Simulation summary

- GaAgI₄ (I4̄): r2SCAN mass per unit volume 4.60 g/cm3, signed distance to the hull of all other phases (positive above) -33 meV/atom, cohesive energy E_c 2.31 eV per atom
- BiPbIn (P6₃mc): r2SCAN+rVV10 mass per unit volume 9.81 g/cm3, signed distance to the hull of all other phases (positive above) 49 meV/atom, total DOS at the Fermi energy 0.49 per eV per atom
- Cs2AlTi2BO8 (Pna21): r2SCAN mass per unit volume 3.64 g/cm3, signed distance to the hull of all other phases (positive above) 39 meV/atom, cohesive energy E_c 6.02 eV per atom
- Sn₄AlCsGe (Fdd2): r2SCAN mass per unit volume 5.07 g/cm3, signed distance to the hull of all other phases (positive above) 77 meV/atom, cohesive energy E_c 3.12 eV per atom, total DOS at the Fermi energy 0.13 per eV per atom
- Sc₃S₄ (I4/mmm): r2SCAN+rVV10 mass per unit volume 3.20 g/cm3, signed distance to the hull of all other phases (positive above) 45 meV/atom, cohesive energy E_c 5.75 eV per atom, total DOS at the Fermi energy 0.25 per eV per atom
- Al₄PtPd (P4/mmm): r2SCAN mass per unit volume 6.61 g/cm3, signed distance to the hull of all other phases (positive above) 25 meV/atom, cohesive energy E_c 4.82 eV per atom, total DOS at the Fermi energy 0.37 per eV per atom
- Bi2ZnO6 (P42/mnm): r2SCAN mass per unit volume 8.35 g/cm3, signed distance to the hull of all other phases (positive above) 48 meV/atom, cohesive energy E_c 3.62 eV per atom
- W₂VTa₂C₂ (I4/mmm): PBEsol mass per unit volume 14.94 g/cm3, signed distance to the hull of all other phases (positive above) 127 meV/atom, total DOS at the Fermi energy 0.52 per eV per atom
- WMn2B4 (Immm): r2SCAN mass per unit volume 9.36 g/cm3, signed distance to the hull of all other phases (positive above) 38 meV/atom, cohesive energy E_c 5.97 eV per atom, total DOS at the Fermi energy 0.30 per eV per atom
- TaMg₃O₂N₂ (P4/mmm): r2SCAN mass per unit volume 6.61 g/cm3, signed distance to the hull of all other phases (positive above) 203 meV/atom, cohesive energy E_c 5.51 eV per atom, total DOS at the Fermi energy 0.14 per eV per atom
- Bi₂SnSr (P4/mmm): r2SCAN mass per unit volume 8.31 g/cm3, signed distance to the hull of all other phases (positive above) 106 meV/atom, cohesive energy E_c 2.83 eV per atom, total DOS at the Fermi energy 0.58 per eV per atom
- Ta₅B₁₂ (R3̄m): r2SCAN mass per unit volume 10.77 g/cm3, cohesive energy E_c 7.42 eV per atom, total DOS at the Fermi energy 0.121 per eV per atom